Computed values

tetragonal WRu<sub>3</sub>Al<sub>2</sub> (space group P4/mmm, tetragonal) / PET-OMat-S (machine-learned potential) / average volume per atom 14.1 Å³/atom
CdSnPAs (space group I212121) / HSE06 / average volume per atom 26.9 Å³/atom
triclinic NaNi<sub>2</sub>In<sub>2</sub> (space group P-1, triclinic) / PBEsol / average volume per atom 19.5 Å³/atom
trigonal HfP<sub>2</sub>O<sub>6</sub>F<sub>2</sub> (space group P-3m1, trigonal) / rev-vdW-DF2 / average volume per atom 13.6 Å³/atom